Calculated properties

According to binary-encounter-Bethe (BEB) theory on G0W0 levels//ωB97X-D3(BJ), gaseous SeH(NCO) (name: hydrido(isocyanato)selenium) (remark: not checked against measurements) has a ⟨σ_ion v⟩ for Maxwellian electrons at kT_e = 2 eV of 2.5e-16 m³/s, a ⟨σ_ion v⟩ for Maxwellian electrons at kT_e = 3 eV of 1.9e-15 m³/s, a ⟨σ_ion v⟩ for Maxwellian electrons at kT_e = 5 eV of 1.2e-14 m³/s and a ⟨σ_ion v⟩ for Maxwellian electrons at kT_e = 10 eV of 6.1e-14 m³/s.
According to r2SCAN on r2SCAN+rVV10 geometries, a C atom (in C2H5O; bonded to 3 H and C) of reacted EtOH (split into C2H5O (on Ta) and H (on Ta)) on bare θ-TaN(0001), ending in Ta (surface coverage 1.12 nm⁻²) (remark: the surface is metastable, as it has a lower form; other products may be lower) has a ground-state Bader charge of C of -0.03 e, a Q_Bader of C (final state, incl. core-hole charge) of -1.17 e and a Bader electron gain ΔN of the adsorbate in response to core ionization (overestimates the transferred charge) of 0.33.